Computed values

Task: estimate the PBEsol result for HfZrO$_4$ [#59] (sheared by +2.25% between the [010] and [100] axes).
Answer: E$_{strain}$ 3.026 meV atom⁻¹ and shear component of the stress tensor 3.908 GPa

Q: What does vdW-DF-cx give for zincblende CdS (-1% [001] uniaxial strain)?
A: The E$_{strain}$ is 0.203 meV atom⁻¹ and the uniaxial stress σ (positive in tension) is -0.269 GPa.